H-covered Si(001)-2×1, reaction SiH2(g) + H* → SiH3* (insertion in a surface bond) at a surface Ge atom next to Ge, 2.36 nm² cell | r2SCAN+rVV10 | d(Si-Ge) of the new bond, product: 2.37 angstrom | d(Si-H) of the new bond, product: 1.49 angstrom
otherwise H-covered Ge(001)-2×1, reaction SiH2(g) → SiH2* (addition to dangling bonds; the Si atom bridges the two sites) at the two atoms of one dimer (bare Ge and bare Ge), 2.56 nm² cell | r2SCAN+rVV10 | interatomic distance of the shorter of the two new Si-Ge bonds after the reaction: 2.36 angstrom | length of the longer of the two newly formed Si–Ge bonds in the product: 2.36 angstrom